Formula  Symmetry  Case  Theory  Remark  Result
InP (indium phosphide)  F-43m, No. 216  phosphorus vacancy in the indium core of the 30° Shockley partial, Burgers vector 1/6⟨112⟩, line along ⟨110⟩, glide plane (111), core structure: glide set, with its core atoms paired along the line, one defect per 16.7 Å of line  HSE06 on r2SCAN geometries  not checked against measurements  most stable charge state at the dislocation core with the Fermi level 65% of the way up the gap 1 e; thermodynamically stable defect charge state in bulk, E_F at 65% of the band gap above the VBM 1 e; (+3/+1) transition level above the bulk valence band maximum for the defect in bulk material 0.28 eV; (+1/-1) transition level above the bulk valence band maximum for the defect in bulk material 1.07 eV
gaseous Cu(acac)(thf)  -  name: (acetylacetonato)(tetrahydrofuran)copper  binary-encounter-Bethe (BEB) theory on G0W0 levels//ωB97X-D3(BJ)  not checked against measurements  total EI cross section (8 eV) 0.134 Å²; total EI cross section (10 eV) 0.898 Å²; total EI cross section (12 eV) 1.98 Å²; total EI cross section (15 eV) 4.82 Å²; total EI cross section (20 eV) 11.4 Å²; total EI cross section (30 eV) 21.6 Å²
4H-SiC  P63mc  N on C's site next to S on C's site, 4H polytype, charge +1, on the C site with 4 Si at 1.88 to 1.90 Å and the C site with 4 Si at 1.89 Å, atom: S with 4 Si at 2.16 to 2.48 Å, part of the defect  PBEsol ΔSCF on r2SCAN geometries  such values missed their lab check, which had only other elements  S 2p core-level shift with respect to S_C in the +2 charge state -0.95 eV
Ta (tantalum)  Im-3m, No. 229  Rh replacing Ta at a ⟨100⟩ dislocation of edge character, b = ⟨100⟩, ξ ∥ ⟨011⟩, (011) glide plane, defect repeated periodically every 9.3 Å along the line  RPBE on PBEsol geometries  the same calculation in r2SCAN missed its lab check  defect–dislocation interaction energy, with attraction counted as positive 0.84 eV
monoclinic P21/c ZrO₂ with 18.8% cation-site Pr doping and 4.69% of O sites vacant for charge compensation  -  zero pressure, one Zr₂₆Pr₆O₆₁ SQS  DFT (LDA)  not checked against measurements  shortest cell edge in the pseudocubic setting 5.178 angstrom; intermediate edge length of the pseudocubic cell 5.230 angstrom; largest of the three pseudocubic cell lengths 5.290 angstrom
amorphous gallium zinc oxide with an atomic Ga:Zn ratio of 5:1  -  Ga atom (with a share of the trapped electrons; neighbours O at 1.85, 1.98 and 1.98 Å; nearest metal Ga at 2.53 Å; 1.54 Å from the defect) at an O vacancy with one H 2.0 Å away (charge -1; as H on metal; the missing O was bonded to 3 Ga; the metals nearest to the vacant site are Ga at 1.2 Å, Ga at 1.5 Å, Ga at 2.9 Å, Ga at 3.3 Å and Ga at 3.5 Å)  DFT-r2SCAN  a learned potential made the glass; metals trap two of the electrons; includes a lasting rearrangement of the glass  Δn_s in the atomic sphere relative to the same atom without the defect 0.09
GaAl3P4  P-43m  Pd on Al's site, an ordered alloy  DFT-r2SCAN  this charge state isn't settled  Bader charge on Pd for defect charge state q = +1 0.01 e; Bader charge on Pd for defect charge state q = 0 0.04 e; Bader charge on Pd for defect charge state q = -1 -0.02 e
clean Ir(111)  -  band of the bend of CH bonded to two C, Ir and Pt (mixed with the C-C stretch of CH bonded to two C and Pt; wag of CH2 bonded to C and Ir; the 4th highest in wavenumber of 5 such; one mode per cell) at the reacting site after the step Pt(MeCp)Me3 → C9H15Pt* + H* (Pt(MeCp)Me3 dissociates at a C-H bond of the ring's methyl), computational cell 1.0 nm² in area  DFT-PBEsol  such values missed their lab check in r2SCAN+rVV10; the product may have lower forms  ω_harm 987 1/cm
a-InGaZnO (In:Ga:Zn = 2:1:2)  -  In atom (bonded to 5 O; 3.74 Å from the defect) at interstitial H (charge -1; as a hydroxyl; nearest metals Zn at 2.4 Å, Zn at 2.5 Å, In at 2.7 Å, In at 2.9 Å and In at 3.0 Å)  LAK on r2SCAN geometries  such values missed their lab check, which had only other elements; a learned potential made the glass; it may ionize in a larger cell; metals trap two of the electrons, and in HSE06 such forms are almost never as stable as charge +1; includes a lasting rearrangement of the glass  ¹¹⁵In NQCC (C_Q) 246 MHz
wurtzite GaN  P63mc  Li on Ga's site next to Mn on Ga's site, charge +1, spin 1/2, about Cs symmetry  DD-PBE0 on HSE06 geometries  the ground state is unsure; may not be the lowest state of this charge; may be spin-contaminated  total gallium spin population 0.11 electrons; total lithium spin population -0.02 electrons; total manganese spin population 2.04 electrons; total nitrogen spin population -1.14 electrons
HfZrO4  Pc  S on O's site, on the O site with 2 Hf + 1 Zr neighbours at a mean 2.11 Å, net spin 1 μB at charge +3 and 0 μB at charge +2, in a metastable form at charge +2  DD-r2SCAN  one charge is never the lowest (negative U)  mass-weighted atomic displacement between the relaxed +3 and +2 charge states 3.25 amu^½ Å; largest shift in atomic position between the relaxed +3 and +2 charge states 0.29 angstrom
the reaction N2O* → NO* + N* on Mo(110) precovered with 10.7 O per nm²  -  1.12 nm² cell  harmonic transition-state theory on optB88-vdW//rev-vdW-DF2  the same calculation in rev-vdW-DF2 missed its lab check on clean surfaces' barriers; the layer rearranges into a higher form than its reference, and a lower one may exist; the layer has a lower arrangement that the search missed; the barrier may be far too high, as the path may not begin at the reactant's lowest pose; the barrier may be far too high, as the top wasn't joined to the reactant; no saddle, as the path falls straight to the products  log10(k_rev/s⁻¹) at 300 °C, per site at unit coverages -12.0
amorphous indium magnesium oxide (In:Mg = 5:1 in atomic ratio) with interstitial hydrogen  -  sample #2, 145 atoms  DFT-HSE06  a learned potential made the glass; the activation energy is too high, to judge by measurements on In-Ga-Zn oxides  minimax barrier for long-range diffusion starting at the lowest-energy site, charge state +1 1.50 eV
solid Cr(C7H5F3)(CO)3 (C7H5F3 has SMILES FC(F)(F)c1ccccc1)  -  molecular crystal, space group P21/c, 4 formula units per primitive cell  rev-vdW-DF2  this method missed its lab check on differences between like compounds; a free molecule wasn't fully relaxed; this functional's sublimation energies depend on the pseudopotentials  magnitude of the static lattice energy (vibrations neglected) 101.2 kJ/mol; ΔH_sub(298 K) 95.1 kJ/mol; E_coh (relative to isolated molecules at the in-crystal geometry) 105.5 kJ/mol; molecular relaxation energy (gas-phase minimum minus isolated molecule at its crystal geometry) -4.2 kJ/mol
the reaction Ni(iPr-amd)* → Ni* + iPr-amd* on Al-terminated NiAl(100)  -  iPr-amd: N,N'-diisopropylacetamidinate  RPBE//rev-vdW-DF2  this method puts whole depositions too far uphill  reaction energy at infinite separation of the adsorbed species -0.85 eV
amorphous SiO₂ bearing 4.1 OH groups per square nanometer  -  O atom (in a molecule with no bond to the surface; bonded to C; accepting 2 H bonds from O) of intact adsorbed HCHO, adsorption density 0.69 nm⁻²  r2SCAN ΔSCF on r2SCAN+rVV10 geometries  its lab check passed, but had no case like this; one small patch, and a learned potential made the glass; the surface is metastable, as it has a lower form; at best metastable, as a reacted form is lower  initial-state contribution to the O 1s core-level shift relative to the substrate peak 1.20 eV
cassiterite (tin dioxide)  -  zinc substituting for tin neighboring gallium substituting for tin, Q = -2, S = 1/2, point group ~Cs  r2SCAN on HSE06 geometries  -  total gallium spin population -0.01 electrons; total oxygen spin population 1.02 electrons; total tin spin population -0.01 electrons; total zinc spin population 0.00 electrons
aqueous conversion of [Ga(C9H6NO)(H2O)4]²⁺ (octahedral, singlet, ligand bound by 1 phenolic O and 1 ring N) to [Ga(C9H7NO)(OH)(H2O)4]²⁺ (octahedral, singlet, ligand bound by 1 phenolic O, protonated at ring N)  -  balanced by liquid water; ligand, in any protonation state: 8-hydroxyquinolinate  ωB97M-V/SMD//B3LYP-D4 with no outer waters  not checked against measurements  standard Gibbs free energy change at 25 °C 25.2 kJ/mol
monoclinic gallium oxide  -  hydrogen in an interstitial position neighboring titanium substituting for gallium, charge +1, spin 1/2, on the Ga site with 6 O at a mean 2.00 Å, about C1 symmetry, nucleus: Ga with 6 O at 1.93 to 2.09 Å, 3.04 Å from the atom with the most spin  DFT-HSE06  the isotropic part lacks core polarization  isotropic hyperfine parameter a(⁶⁹Ga) 126 MHz; ⁶⁹Ga anisotropic hyperfine parameter b (A∥ = a + 2b) 1.58 MHz
amorphous indium gallium oxide with an atomic In:Ga ratio of 1:1  -  O atom (bonded to 2 In and 2 Ga at 1.86 to 2.48 Å), defect-free, melt-quenched sample 5  LAK on r2SCAN geometries  such values missed their lab check; a learned potential made the glass  oxygen-17 quadrupolar coupling C_Q -3.04 MHz
Si dangling bond back-bonded to two O atoms and one Si atom near the SiO₂/Si₀.₇₅Ge₀.₂₅(110) interface (Si₀.₇₅Ge₀.₂₅ strained to Si)  -  1.4 Å into the amorphous SiO2 from interface 1, total charge 0, reaction: Si-F + H2O → Si-OH + HF  r2SCAN + transition-state theory with a kT/h prefactor  one path at one site in one model; an end point may not be fully relaxed; more than one step, with one saddle converged; not checked against measurements  log10(k_reverse [s⁻¹]) at 125 °C, incl. ZPE 1.8; log10(k_reverse [s⁻¹]) at 400 °C, incl. ZPE 6.6
a-InGaZnO (In:Ga:Zn = 1:1:2)  -  In atom (bonded to 5 O; 3.77 Å from the defect) at interstitial H (charge +1; as a hydroxyl; nearest metals In at 2.7 Å, In at 2.8 Å, Zn at 2.9 Å, Zn at 2.9 Å and Ga at 3.1 Å)  DFT-r2SCAN  not checked against measurements; a learned potential made the glass; without the cell's charged background, about 0.2 eV higher per unit of positive charge; with the core hole its sign may differ  In 1s BE shift (initial state only) vs. mean In BE of the defect-free film 0.37 eV; initial-state contribution to the In 1s binding energy shift, referenced to the same atom with no defect present 0.06 eV
Si(100)-(2×1), with one H on each dimer atom  -  reaction Si-H* + Mn(EtCp)2 → Si-Mn(EtCp)* + EtCpH (ligand exchange on a hydrogen-ended surface), 1.18 nm² cell  HSE06-D3(BJ)//r2SCAN+rVV10  not checked against measurements; a higher saddle may lie on the way; a spin crossing wasn't calculated; its electronic state is in doubt; the path was followed in a higher electronic state; the saddle covers only a later part of the step  barrier height referenced to the adsorbed state 1.49 eV; E_a,overall incl. desorption (largest energy increase from any state to a later one) 1.49 eV
O-site vacancy in amorphous quaternary In–Ga–Zn–O, In:Ga:Zn = 3:1:1  -  sample #7, 168 atoms  DFT-HSE06  a learned potential made the glass; not checked against measurements; the highest saddle's energy is only estimated; corrected for the glass's own relaxation  minimax barrier for long-range diffusion starting at the lowest-energy site, charge state +2 1.14 eV